DFT results

MnFe3 (P-6m2, No. 187) was studied in PBEsol (remark: doubtful), where its ΔE relative to P2/m equals -78.90 meV/atom.